First-principles data

According to r2SCAN meta-GGA, a complex of a substitutional boron impurity at the aluminum site and a substitutional magnesium impurity at the aluminum site in 2H-AlN (defect charge 0, Cs point symmetry) has a bond length B-N (the shortest at the defect) of 1.471 Å and a net spin moment of 1 μB. According to PBEsol at r2SCAN's lattice, a boron self-interstitial in BN (F-43m, #216) (q = 0, C2v) has a bond length B-N (at the defect) of 1.283 Å.